Sc3YO6 [R3, #146], neutral Y antisite on the Sc site (YSc) (site 3 of 3), 40-atom cell, from the pure elements | DFT-PBEsol | formation energy E_f 0.4 eV
NbTa3S8 [C2/m, #12], neutral Ta vacancy (VTa) (site 2 of 2), 24-atom cell, from the pure elements | PET-MAD-S 1.6 (machine-learned potential) (remark: doubtful: it includes the strain energy of another functional's geometry) | formation energy E_f 5.0 eV
InAl3N4 [P-43m, #215], neutral N vacancy (VN), 32-atom cell, from the pure elements | PET-OMat-S+D3(BJ) (machine-learned potential) | formation energy E_f 3.2 eV
GaVC2 [R3m], neutral Ga-on-V antisite, 28-atom cell, from the pure elements | DFT-PBEsol (remark: doubtful) | formation energy E_f 2.7 eV
In2AsSb [P3m1, #156], neutral In antisite on the Sb site (InSb), under +1% of biaxial strain in the (0001) plane, 36-atom cell, from the pure elements | MACE-MPA-0+D3(BJ) (machine-learned potential) | formation energy E_f 1.0 eV
SnSiGe2 [P1, #1], neutral Si vacancy (VSi) (site 2 of 3), 24-atom cell, from the pure elements | PET-OMat-S (machine-learned potential) | formation energy E_f 1.6 eV
Ti4CN3 [Cmmm], neutral C-on-N antisite (site 1 of 2), 32-atom cell, from the pure elements | PET-OMAD-S (machine-learned potential) | formation energy E_f 2.0 eV
PdPtFe2 [I4/mmm, #139], neutral Pt vacancy (VPt), 32-atom cell, from the pure elements | DFT-PBEsol | formation energy E_f 2.7 eV